Computed values

1. a layer of atomic N on the Ni/Si-terminated NiSi(010) surface, axes b < a < c, 5.2 N atoms/nm²: RPBE on rescaled rev-vdW-DF2 geometries (remark: the same calculation in rev-vdW-DF2 missed its lab check on pure metals) mean adsorption energy per adsorbed N atom with respect to gaseous NH3 minus 3/2 H2, negative = exothermic 0.23 eV
2. a layer of atomic N on the Si-terminated C49-TiSi2(021) surface, axes a < c < b, 4.9 N atoms/nm²: RPBE on rescaled rev-vdW-DF2 geometries (remark: the same calculation in rev-vdW-DF2 missed its lab check on pure metals; the real surface would probably be partly covered by its own adatoms) mean adsorption energy per adsorbed N atom with respect to gaseous NH3 minus 3/2 H2, negative = exothermic 0.06 eV